{"formula": "Ti2PtSiGe", "sg": "I4/m", "xc": "DFT-PBEsol", "bulk modulus B_0 [GPa]": 173}
{"formula": "CdI2-type nickel dioxide", "xc": "r2SCAN+D3(BJ)", "calculated minimum direct band gap [eV]": 1.537}
{"formula": "Ce2HfO6", "sg": "P-3m1", "case": "-3% uniaxial strain along [0001]", "xc": "DFT (LDA)", "volume per atom [Å³ per atom]": 11.9}
{"formula": "InAl5As4P2", "sg": "P3m1", "case": "at 4 GPa", "xc": "GLLB-SC", "calculated band-gap energy [eV]": 2.54}
{"formula": "C8H6N2O2S4", "sg": "P-1", "case": "at 6 GPa", "xc": "HSE06+D3", "longest N–neighbour distance in the first coordination sphere [Å]": 1.433, "ΔV/V_0 [%]": -22.21}
{"formula": "Fe9Al8In4", "sg": "P1", "case": "+2.25% biaxial strain in the (100) plane", "xc": "hybrid DFT (HSE06)", "density of states within about 0.4 eV of the Fermi energy [states/eV per atom]": 0.228, "degree of spin polarisation around E_F [%]": -15.32, "maximum atom-resolved spin moment [Bohr magnetons]": 2.825}
{"formula": "Pt2GeSn", "sg": "Fdd2", "xc": "r2SCAN+SOC", "remark": "doubtful: it includes the strain energy of another functional's geometry", "energy difference ΔE with respect to the Pmmn ordered configuration [meV atom⁻¹]": 11.69}
{"formula": "hexagonal manganese disulfide (MnS2)", "sg": "P63mc", "case": "(0001)-plane biaxial strain: -3.6%", "xc": "optPBE-vdW", "remark": "doubtful", "strain energy E_s [meV atom⁻¹]": 15.92}
{"formula": "cubic lead aluminum niobium oxide (Pb2AlNbO6)", "sg": "Fm-3m", "case": "with the lattice vectors of Ba2AlNbO6", "xc": "rSCAN", "remark": "doubtful", "effective mass of electrons [m₀]": 0.68}
{"formula": "orthorhombic C1 Co1 Cr1 Fe1 Y1", "sg": "Pmmm", "case": "-4.5% (001) biaxial strain, out-of-plane dimension fixed", "xc": "HISS", "net spin moment [μB/atom]": 0.98}
{"formula": "tetragonal Br2 Cs1 H1", "sg": "I4/mcm", "case": "[110], [001] shear strain component = +1.5%", "xc": "DFT (r2SCAN)", "effective mass of electrons [m₀]": 0.38}
{"formula": "monoclinic Ag2 Br1 Cl1 I4", "sg": "Pm", "xc": "PET-OMAD-S+D3(BJ) (machine-learned potential)", "minimum optical phonon frequency ω_min at the Γ point (imaginary modes negative) [1/cm]": 22.17}
{"formula": "KCoF3", "sg": "P4/mmm", "xc": "DFT (LDA)", "calculated band-gap energy [eV]": 0.00}
{"formula": "tetragonal Ge1 Mg2 P4 Sn1", "sg": "I-4", "xc": "QSGW", "calculated band-gap energy [eV]": 2.46}
{"formula": "tetragonal magnesium mercury telluride (MgHg3Te4)", "sg": "P-4m2", "xc": "r2SCANh", "calculated minimum direct band gap [eV]": 0.752}
{"formula": "tetragonal scandium bismuth selenide (Sc4BiSe3)", "sg": "I4/mmm", "xc": "HSE12s+SOC", "density of states within about 0.2 eV of the Fermi energy [states/eV per atom]": 0.411}
{"formula": "tetragonal intermetallic FeAlSn", "sg": "I4mm", "case": "with the lattice vectors of FeAlGe", "xc": "DFT (r2SCAN)", "mean NN distance [Å]": 2.491, "average Sn-site bond length (10 nearest neighbors) [Å]": 2.604}
{"formula": "tetragonal intermetallic Pt4Cu3", "sg": "I4/mmm", "xc": "DFT-PBEsol", "remark": "without LO-TO splitting", "ω_max(Γ) [1/cm]": 247}
{"formula": "La2BiAlO6", "sg": "I4/m", "xc": "MACE-MPA-0+D3(BJ) (machine-learned potential)", "volume per atom [Å³ per atom]": 13.6}
{"formula": "tetragonal intermetallic RhAl5", "sg": "P4/mmm", "xc": "PET-OMat-S (machine-learned potential)", "bulk modulus B_0 [GPa]": 93}
{"formula": "CsTlMg2Sb2", "sg": "P-3m1", "xc": "MACE-MPA-0 (machine-learned potential)", "remark": "without LO-TO splitting", "ω_max(Γ) [1/cm]": 179}
{"formula": "trigonal S7 Sn4 Te1", "sg": "P3m1", "case": "(0001)-plane biaxial strain: +1.5%", "xc": "GW (G0W0@r2SCAN)", "calculated band-gap energy [eV]": 1.72}
{"formula": "orthorhombic B1 In5 P5 Sb1", "sg": "Pmm2", "xc": "DFT-PBEsol", "enthalpy of formation [eV per atom]": 0.03}
{"formula": "orthorhombic C1 Si6 Sn3", "sg": "Imm2", "case": "(001)-plane biaxial strain: -0.5%", "xc": "DFT (r2SCAN)", "remark": "doubtful: the k-mesh, or the interpolation on it, may be too coarse", "density of states within about 0.2 eV of the Fermi energy [states/eV per atom]": 0.116}
{"formula": "tetragonal La2 O2 P2 Pd1 Zn1", "sg": "P-4m2", "xc": "MACE-MPA-0 (machine-learned potential)", "bulk modulus B_0 [GPa]": 87}
{"formula": "cubic cesium sodium chromium fluoride (Cs2NaCrF6)", "sg": "Fm-3m", "xc": "HLE17", "net spin moment [μB/atom]": 0.30}
{"formula": "orthorhombic hafnium tantalum silicide (Hf3Ta3Si4)", "sg": "Amm2", "case": "with the lattice vectors of Ti3Ta3Si4", "xc": "BLYP", "density of states within about 0.2 eV of the Fermi energy [states/eV per atom]": 0.297}
{"formula": "monoclinic calcium aluminum chloride (CaAlCl5)", "sg": "C2/c", "xc": "hybrid DFT (HSE06)", "calculated minimum direct band gap [eV]": 5.366}
{"formula": "h-boron nitride", "case": "uniaxial [1-100] strain of +1.5%, laterally clamped", "xc": "r2SCAN+rVV10", "strain energy E_s [meV atom⁻¹]": 5.454, "σ_uniaxial (tensile > 0) [GPa]": 13.43}
{"formula": "rhombohedral intermetallic Ta2V3W", "sg": "R-3m", "case": "(11-20)-plane biaxial strain: -2%", "xc": "DFT-PBEsol", "remark": "doubtful: the average over energy may be far from the value at the Fermi level itself, and can even change the other way", "density of states within about 0.2 eV of the Fermi energy [states/eV per atom]": 0.552}
{"formula": "rhombohedral barium lithium antimonide (BaLi4Sb2)", "sg": "R-3m", "xc": "DFT (LDA)", "hole conductivity effective mass (directional harmonic mean) [m₀]": 0.307}
{"formula": "orthorhombic intermetallic Zr6FeHg5", "sg": "Immm", "xc": "DFT (r2SCAN)", "calculated band-gap energy [eV]": 0.00}